First-principles data

Q: What does ωB97X-D3(BJ) give for gaseous InO⁻ (singlet, anion of: indium monoxide)?
A: The energy of zero-point vibrations is 0.045 eV and the vibrational constant ωe is 720 cm^-1.

Task: estimate the r2SCAN result for S impurity at the Σ7 (321)[-111] symmetric tilt grain boundary of face-centered cubic Ir (Γ = 1/0.83 atoms/nm²) (remark: not checked against measurements).
Answer: FS segregation energy with the solute in its most stable site on either fracture surface, substitutional site in bulk Ir as zero (negative = bound) -5.14 eV